NbIrS4 in Pmn2_1, no. 31, at a temperature of 600 K | r2SCAN+rVV10 | lattice component of thermal conductivity (κ_l): 7.0 W/m-K | lattice thermal conductivity κ_l in the absence of isotopic disorder: 7.0 W/m-K | κ_L at 100 nm grain size: 4.9 W/m-K | thermal diffusivity α (lattice only): 3.4 mm²/s | volumetric heat capacity at constant volume: 2.07 MJ/(m³ K) | anharmonic phonon line width in % of frequency (heat-capacity-weighted average): 2.0
Ba4As2Se in Fd-3m, at 300 K | r2SCAN+rVV10 | lattice component of thermal conductivity (κ_l): 1.8 W/m-K | lattice thermal conductivity κ_l in the absence of isotopic disorder: 1.8 W/m-K | κ_L at 100 nm grain size: 1.4 W/m-K | thermal diffusivity α (lattice only): 2.0 mm²/s | volumetric heat capacity at constant volume: 0.90 MJ/(m³ K) | anharmonic phonon line width in % of frequency (heat-capacity-weighted average): 1.4
M-YTaO4 in C2/c, no. 15, at a temperature of 300 K | r2SCAN | lattice thermal conductivity along the a axis: 6.4 W/m-K | lattice thermal conductivity along the b axis: 4.4 W/m-K | c-axis lattice thermal conductivity: 6.3 W/m-K
MnFe3Te4 in Cm, no. 8, at a temperature of 300 K | r2SCAN | lattice component of thermal conductivity (κ_l): 2.9 W/m-K | lattice thermal conductivity κ_l in the absence of isotopic disorder: 2.9 W/m-K | κ_L at 100 nm grain size: 1.6 W/m-K | thermal diffusivity α (lattice only): 1.9 mm²/s | volumetric heat capacity at constant volume: 1.47 MJ/(m³ K) | anharmonic phonon line width in % of frequency (heat-capacity-weighted average): 1.4
YAlIrO6 in P-31c, no. 163, at a temperature of 600 K | r2SCAN | lattice thermal conductivity along the a axis: 4.6 W/m-K | lattice thermal conductivity along the b axis: 4.6 W/m-K | c-axis lattice thermal conductivity: 3.5 W/m-K
ordered Mg0.5Zn0.5O in R-3m, no. 166, at a temperature of 600 K | r2SCAN | lattice thermal conductivity along the a axis: 5.9 W/m-K | lattice thermal conductivity along the b axis: 5.9 W/m-K | c-axis lattice thermal conductivity: 4.5 W/m-K
BaSrMgBi2 in Cmc21, at 600 K | r2SCAN+rVV10 | lattice thermal conductivity along the a axis: 1.0 W/m-K | lattice thermal conductivity along the b axis: 0.66 W/m-K | c-axis lattice thermal conductivity: 0.56 W/m-K
Ba2CaWO6 in I4/m, at 300 K | r2SCAN | lattice thermal conductivity along the a axis: 1.5 W/m-K | lattice thermal conductivity along the b axis: 1.5 W/m-K | c-axis lattice thermal conductivity: 1.5 W/m-K